transition-state theory on HSE06-D3(BJ)//r²SCAN+rVV10 run on α-cristobalite SiO2(101) with 4.9 single silanols per nm², reaction O-SiHMe2* + NH3 → O-SiMe2(NH2)* + H2 (co-reactant's ligand exchange; following O-H* + SiH2Me2 → O-SiHMe2* + H2; the grafted Si is bonded to one O of the surface), 1.63 nm² cell (remark: r2SCAN+rVV10 missed its lab check on barriers) finished: log10 of the rate of crossing the barrier in s⁻¹ (from the gas at 1 Torr, per free site, 100 °C) = -8.8, log10 of the rate of crossing the barrier in s⁻¹ (from the gas at 1 Torr, per free site, 200 °C) = -6.8, log10 of the rate of crossing the barrier in s⁻¹ (from the gas at 1 Torr, per free site, 300 °C) = -5.6, log10 of the rate of crossing the barrier in s⁻¹ (from the gas at 1 Torr, per free site, 400 °C) = -4.7, log10 of the rate constant of crossing the barrier in s⁻¹ (from the adsorbed state, 100 °C) = -7.6, log10 of the rate constant of crossing the barrier in s⁻¹ (from the adsorbed state, 200 °C) = -3.8
transition-state theory on RPBE//r²SCAN+rVV10 run on Ge(100)-(2×1) with H-Ge-Ge-H surface dimers, reaction Ge-H* + ZrCl4 → Ge-Cl* + ZrHCl3 (ligand's swap with surface hydrogen), 1.28 nm² surface cell (remark: not checked against measurements) finished: log10 of the rate of crossing the barrier in s⁻¹ (from the gas at 1 Torr, per free site, 100 °C) = -19.5, log10 of the rate of crossing the barrier in s⁻¹ (from the gas at 1 Torr, per free site, 200 °C) = -15.2, log10 of the rate of crossing the barrier in s⁻¹ (from the gas at 1 Torr, per free site, 300 °C) = -12.3, log10 of the rate of crossing the barrier in s⁻¹ (from the gas at 1 Torr, per free site, 400 °C) = -10.3